Calculated properties

Task: estimate the PBEsol ΔSCF on r2SCAN+rVV10 geometries result for a surface Pt atom (bonded to 9 Pt, and to Cl of the adsorbate; level with the adsorbate-free surface's top heavy atom; one of 4 alike) beside the adsorbed product of the step SiH2Cl2 → SiH2Cl* + Cl* on bare Pt(111) (coverage 0.94 per nm²) (remark: its lab check passed, but had no case like this; the program warned about the relaxation's electronic state; the product may have lower forms).
Answer: Pt 4f7/2 binding energy (referenced to the Fermi level, calibrated to one measured line) 70.95 eV and Pt 4f7/2 chemical shift referenced to the substrate's own Pt 4f7/2 line -0.11 eV